r2SCAN+D3(BJ)-ATM predicts that FrRuF6 [R-3m] has a maximum spin magnetic moment on a single atom of 1.839 Bohr magnetons.
r²SCAN predicts that a (010)-oriented CuMoO$_{4}$-III surface (14.5 Å film) (remark: not the ground state; doubtful: two programs disagree under PBEsol) has a maximum spin magnetic moment on a single atom of 0.698 Bohr magnetons.
r²SCAN gives the (11-20) surface plane of sodium gadolinium selenide NaGdSe$_{2}$ [R-3m, No. 166] (4.1 Å film) a maximum spin magnetic moment on a single atom of 7.032 Bohr magnetons.
r²SCAN predicts that the thallium manganese bromide Tl$_{2}$MnBr$_{6}$ [Fm-3m, No. 225] has a maximum spin magnetic moment on a single atom of 3.161 Bohr magnetons.